Formula	Space group	Case	Theory	Mean density of states in a window of roughly ±0.4 eV centred on E_F [states/eV per atom]
Au4In3Sb3	P3m1	neutral Au vacancy (site 1 of 4), 30-atom cell	DFT (PBEsol)	0.380
Zr4O	Pm-3m	S substituting for O, 1 in 7	DFT (LDA)	0.856
CuPt2Ti	No. 123	-	hybrid DFT (HSE06)	0.288
ordered Ag2Te0.5Se2.5	No. 87	Se-site Bi (next to 5 Ag and 1 Te), substituted fraction x = 1/15	DFT (LDA)	0.430